Simulation summary

atomic Br adsorbed on N-terminated ε-TaN(10-11) by detailed balance with unit sticking on optB88-vdW//rev-vdW-DF2 (remark: the same calculation in rev-vdW-DF2 missed its lab check on binding energies) → log10 of the rate constant for desorption in s⁻¹ at 200 °C -31.5, log10 of the rate constant for desorption in s⁻¹ at 300 °C -23.6, log10 of the rate constant for desorption in s⁻¹ at 400 °C -18.0
adsorbed SiCl3CH3 on Si-terminated C54-TiSi2(111) by detailed balance with unit sticking on rev-vdW-DF2 (remark: this method missed its lab check on binding energies) → log10 of the rate constant for desorption in s⁻¹ at 200 °C 12.5, log10 of the rate constant for desorption in s⁻¹ at 300 °C 13.1, log10 of the rate constant for desorption in s⁻¹ at 400 °C 13.4